Compound	Space group	Method	Remark	ΔH_mix relative to Ta2O5 (Pbam) and Nb2O5 (Pbam) [meV per atom]
TaNbO5	Pmc21	revPBE	doubtful: it includes the strain energy of another functional's geometry	1.704